Computed values

- orthorhombic antipolar Hf₀.₂₅Zr₀.₇₅O₂ (space group No. 61, Pbca) containing titanium on 6.25% of its cation sites, stress-free, one quasi-random Zr23Hf7Ti2O64 cell: r²SCAN+rVV10 effective coordination of Ti atoms 6.4, mean interatomic distance from Ti to its bonded neighbors 2.043 angstrom, effective coordination of Zr atoms 6.8, mean interatomic distance from Zr to its bonded neighbors 2.146 angstrom, effective coordination of Hf atoms 6.9, mean interatomic distance from Hf to its bonded neighbors 2.135 angstrom
- non-polar orthorhombic (Pbcn) HfO2 with Ti on 6.25% of the cation sites, clamped to the polar phase's (001) plane at +2% biaxial strain, in its own lowest orientation, one quasi-random Hf30Ti2O64 cell: r²SCAN+rVV10 effective coordination of Ti atoms 5.8, mean interatomic distance from Ti to its bonded neighbors 2.003 angstrom, effective coordination of Hf atoms 5.9, mean interatomic distance from Hf to its bonded neighbors 2.108 angstrom, effective coordination of O atoms 2.9, mean interatomic distance from O to its bonded neighbors 2.100 angstrom